{"compound": "WPdSi2", "space_group": "P4/mmm", "method": "SG4", "resistivity times mean free path, ρλ (in the basal plane) [10⁻¹⁶ Ω m²]": 9.605, "resistivity times mean free path, ρλ (along c) [10⁻¹⁶ Ω m²]": 20.05}
{"compound": "Cu3Al", "space_group": "I4/mmm, tetragonal", "method": "GGA-PBEsol", "resistivity times mean free path, ρλ (in the basal plane) [10⁻¹⁶ Ω m²]": 7.253, "resistivity times mean free path, ρλ (along c) [10⁻¹⁶ Ω m²]": 7.560}
{"compound": "BaSr2Mg", "space_group": "P4/mmm, tetragonal", "system": "on the lattice of BaSr2Zn", "method": "r²SCAN", "resistivity times mean free path, ρλ (in the basal plane) [10⁻¹⁶ Ω m²]": 22.24, "resistivity times mean free path, ρλ (along c) [10⁻¹⁶ Ω m²]": 20.69}
{"compound": "TaAgAl", "space_group": "I4mm, tetragonal", "method": "SOGGA", "resistivity times mean free path, ρλ (in the basal plane) [10⁻¹⁶ Ω m²]": 14.98, "resistivity times mean free path, ρλ (along c) [10⁻¹⁶ Ω m²]": 14.83}